Computed values

r²SCAN predicts that Sn₇Ni₂Ca₃ (Cmmm) has an electric field gradient Vzz at Ni of -1.43 ×10²¹ V/m², a η of the EFG at Ni of 0.37, a magnitude of e²qQ/h at the Ni site of 5.60 MHz and a highest ν_NQR(Ni) of 2.86 MHz.
r²SCAN+U+rVV10 gives MnTlICl₂ (P2₁/m) an electric field gradient Vzz at I of 19.1 ×10²¹ V/m², a η of the EFG at I of 0.69, a magnitude of e²qQ/h at the I site of 318 MHz and a highest ν_NQR(I) of 88.6 MHz.
r²SCAN gives Re₂AgRbO₈ (C2/m) an electric field gradient Vzz at Re of -6.93 ×10²¹ V/m², a η of the EFG at Re of 0.34, a magnitude of e²qQ/h at the Re site of 325 MHz and a highest ν_NQR(Re) of 95.5 MHz.
r²SCAN predicts that In₂IrRhMg₄ (P6̄m2) has an electric field gradient Vzz at Rh of 3.68 ×10²¹ V/m² and a η of the EFG at Rh of 0.00.
r²SCAN predicts that ScTaAl2 (Pmmm) has an electric field gradient Vzz at Sc of -3.98 ×10²¹ V/m², a η of the EFG at Sc of 0.50, a magnitude of e²qQ/h at the Sc site of 21.2 MHz, a highest ν_NQR(Sc) of 4.42 MHz, an electric field gradient Vzz at Ta of -22.1 ×10²¹ V/m² and a η of the EFG at Ta of 0.33.
r²SCAN gives NaGaCl2F2 (Cmcm) an electric field gradient Vzz at Na of -1.19 ×10²¹ V/m², a η of the EFG at Na of 0.43, a magnitude of e²qQ/h at the Na site of 2.98 MHz, a highest ν_NQR(Na) of 1.54 MHz, an electric field gradient Vzz at Ga of -2.81 ×10²¹ V/m² and a η of the EFG at Ga of 0.79.
r²SCAN predicts that ZnPd₆W (P4/mmm) has an electric field gradient Vzz at W of 5.95 ×10²¹ V/m², a η of the EFG at W of 0.00, an electric field gradient Vzz at Zn of 1.07 ×10²¹ V/m², a η of the EFG at Zn of 0.00, a magnitude of e²qQ/h at the Zn site of 3.16 MHz and a highest ν_NQR(Zn) of 0.947 MHz.
r²SCAN gives AcZn₃Rb₂F₁₂ (R3̄m) an electric field gradient Vzz at Rb of -0.11 ×10²¹ V/m², a η of the EFG at Rb of 0.00, a magnitude of e²qQ/h at the Rb site of 0.349 MHz, a highest ν_NQR(Rb) of 0.175 MHz, an electric field gradient Vzz at Zn of -2.02 ×10²¹ V/m² and a η of the EFG at Zn of 0.24.
r²SCAN+rVV10 predicts that K₃Rb₂CsCl₆ (C2/m) has an electric field gradient Vzz at Cs of -3.77 ×10²¹ V/m², a η of the EFG at Cs of 0.67, a magnitude of e²qQ/h at the Cs site of 0.313 MHz, a highest ν_NQR(Cs) of 0.064 MHz, an electric field gradient Vzz at Rb of -1.77 ×10²¹ V/m² and a η of the EFG at Rb of 0.29.
r²SCAN gives Ca2Ag7 (Cmcm) an electric field gradient Vzz at Ca of 1.28 ×10²¹ V/m², a η of the EFG at Ca of 0.40, a magnitude of e²qQ/h at the Ca site of 1.26 MHz and a highest ν_NQR(Ca) of 0.266 MHz.
r²SCAN gives IrCo (P6̄m2) an electric field gradient Vzz at Co of -2.18 ×10²¹ V/m², a η of the EFG at Co of 0.00, a magnitude of e²qQ/h at the Co site of 22.1 MHz and a highest ν_NQR(Co) of 4.74 MHz.
r²SCAN predicts that Ir₃RhTi₄ (I4/mmm) has an electric field gradient Vzz at Ti of 0.53 ×10²¹ V/m², a η of the EFG at Ti of 0.29, a magnitude of e²qQ/h at the Ti site of 3.19 MHz, a highest ν_NQR(Ti) of 0.678 MHz, an electric field gradient Vzz at Rh of 5.51 ×10²¹ V/m² and a η of the EFG at Rh of 0.00.
r²SCAN predicts that Mo12Al3Si (Pmmm) has an electric field gradient Vzz at Si of -0.21 ×10²¹ V/m² and a η of the EFG at Si of 0.45.
r²SCAN predicts that Nb₂ZrSi₂ (P4/mbm) has an electric field gradient Vzz at Zr of -4.17 ×10²¹ V/m², a η of the EFG at Zr of 0.00, a magnitude of e²qQ/h at the Zr site of 17.8 MHz, a highest ν_NQR(Zr) of 5.33 MHz, an electric field gradient Vzz at Nb of 1.82 ×10²¹ V/m² and a η of the EFG at Nb of 0.59.
r²SCAN gives LaRh2Ga (Pmmn) an electric field gradient Vzz at La of 11.8 ×10²¹ V/m², a η of the EFG at La of 0.83, a magnitude of e²qQ/h at the La site of 58.7 MHz, a highest ν_NQR(La) of 11.7 MHz, an electric field gradient Vzz at Rh of -5.64 ×10²¹ V/m² and a η of the EFG at Rh of 0.85.
r²SCAN gives ZnY₂S₄ (Pnma) an electric field gradient Vzz at Zn of -1.51 ×10²¹ V/m², a η of the EFG at Zn of 0.77, a magnitude of e²qQ/h at the Zn site of 4.46 MHz and a highest ν_NQR(Zn) of 1.23 MHz.
r²SCAN predicts that Ca₂H₄F₁₃As (P4₃22) has an electric field gradient Vzz at Ca of 2.53 ×10²¹ V/m², a η of the EFG at Ca of 0.48, a magnitude of e²qQ/h at the Ca site of 2.49 MHz, a highest ν_NQR(Ca) of 0.521 MHz, an electric field gradient Vzz at As of -1.45 ×10²¹ V/m² and a η of the EFG at As of 0.73.
r²SCAN predicts that Ag₃CuMg₄ (P4/mmm) has an electric field gradient Vzz at Cu of 0.00 ×10²¹ V/m².
r²SCAN+rVV10 predicts that BiLiFr₂I₆ (Fm3̄m) has an electric field gradient Vzz at Fr of 0.00 ×10²¹ V/m², an electric field gradient Vzz at Li of 0.00 ×10²¹ V/m², an electric field gradient Vzz at Bi of 0.00 ×10²¹ V/m², an electric field gradient Vzz at I of 38.7 ×10²¹ V/m², a η of the EFG at I of 0.00 and a magnitude of e²qQ/h at the I site of 644 MHz.
r²SCAN gives Cu₉Ca₂Sr (R3̄m) an electric field gradient Vzz at Sr of 6.96 ×10²¹ V/m², a η of the EFG at Sr of 0.00, a magnitude of e²qQ/h at the Sr site of 51.3 MHz and a highest ν_NQR(Sr) of 8.55 MHz.
r²SCAN gives Al₉Ni₃Gd (R32) an electric field gradient Vzz at Gd of -0.38 ×10²¹ V/m², a η of the EFG at Gd of 0.00, a magnitude of e²qQ/h at the Gd site of 11.8 MHz, a highest ν_NQR(Gd) of 5.90 MHz, an electric field gradient Vzz at Ni of 0.75 ×10²¹ V/m² and a η of the EFG at Ni of 0.24.
r²SCAN+rVV10 gives C₁₀H₆F₃LiN₆ (P1̄) an electric field gradient Vzz at Li of -0.08 ×10²¹ V/m², a η of the EFG at Li of 0.69, a magnitude of e²qQ/h at the Li site of 0.077 MHz and a highest ν_NQR(Li) of 0.041 MHz.
r²SCAN predicts that Pt₅RhSc₄ (C2/m) has an electric field gradient Vzz at Rh of -10.1 ×10²¹ V/m² and a η of the EFG at Rh of 0.93.
r²SCAN+rVV10 gives H2TeCl6 (C2/c) an electric field gradient Vzz at H of 2.37 ×10²¹ V/m², a η of the EFG at H of 0.01, a magnitude of e²qQ/h at the H site of 0.164 MHz, a highest ν_NQR(H) of 0.123 MHz, an electric field gradient Vzz at Te of -14.8 ×10²¹ V/m² and a η of the EFG at Te of 0.02.
r²SCAN gives SmAlGe (I41md) an electric field gradient Vzz at Al of -0.29 ×10²¹ V/m², a η of the EFG at Al of 0.50, a magnitude of e²qQ/h at the Al site of 1.04 MHz, a highest ν_NQR(Al) of 0.299 MHz, an electric field gradient Vzz at Ge of -1.86 ×10²¹ V/m² and a η of the EFG at Ge of 0.36.
r²SCAN predicts that FeMnCaSi₂ (I4̄m2) has an electric field gradient Vzz at Ca of -1.12 ×10²¹ V/m², a η of the EFG at Ca of 0.38, a magnitude of e²qQ/h at the Ca site of 1.10 MHz, a highest ν_NQR(Ca) of 0.233 MHz, an electric field gradient Vzz at Mn of 1.09 ×10²¹ V/m² and a η of the EFG at Mn of 0.18.
r²SCAN+U predicts that IrMnCuO₆ (P1̄) has an electric field gradient Vzz at Mn of 1.61 ×10²¹ V/m², a η of the EFG at Mn of 0.60, a magnitude of e²qQ/h at the Mn site of 12.9 MHz and a highest ν_NQR(Mn) of 3.64 MHz.
r²SCAN gives Mo₂NbB₄ (Immm) an electric field gradient Vzz at Nb of 2.88 ×10²¹ V/m², a η of the EFG at Nb of 0.10, a magnitude of e²qQ/h at the Nb site of 22.3 MHz, a highest ν_NQR(Nb) of 3.71 MHz, an electric field gradient Vzz at Mo of 3.46 ×10²¹ V/m² and a η of the EFG at Mo of 0.03.
r²SCAN predicts that ZrLa₂N₂S₂ (I4/mmm) has an electric field gradient Vzz at La of -2.13 ×10²¹ V/m², a η of the EFG at La of 0.00, a magnitude of e²qQ/h at the La site of 10.6 MHz, a highest ν_NQR(La) of 2.27 MHz, an electric field gradient Vzz at Zr of 26.1 ×10²¹ V/m² and a η of the EFG at Zr of 0.00.
r²SCAN+U gives Fe₂HPO₃F₂ (Pnma) an electric field gradient Vzz at P of -2.88 ×10²¹ V/m², a η of the EFG at P of 0.12, an electric field gradient Vzz at F of -6.34 ×10²¹ V/m² and a η of the EFG at F of 0.46.
r²SCAN+rVV10 gives C8H6ClN3O2S4 (P-1) an electric field gradient Vzz at Cl of 37.6 ×10²¹ V/m², a η of the EFG at Cl of 0.23, a magnitude of e²qQ/h at the Cl site of 74.4 MHz and a highest ν_NQR(Cl) of 37.5 MHz.
r²SCAN predicts that Ag6Se2S (P42/mnm) has an electric field gradient Vzz at Se of -16.2 ×10²¹ V/m², a η of the EFG at Se of 0.98, an electric field gradient Vzz at S of -5.66 ×10²¹ V/m², a η of the EFG at S of 0.60, a magnitude of e²qQ/h at the S site of 9.49 MHz and a highest ν_NQR(S) of 5.02 MHz.